Calculated properties

We ran HSE on HfIn2Zn (I-4m2) and found that its calculated band-gap energy is 0.0 eV. We ran HSEsol on LiNbIrTl (F-43m) and found that its calculated band-gap energy is 1.3 eV. When Ca2Ba2P2O (I4/mmm, #139) is calculated with HSE, the calculated band-gap energy is 1.2 eV. When ScYO4 (Cm, #8) (at 3 GPa) is calculated with M06-SX, the calculated band-gap energy is 5.9 eV.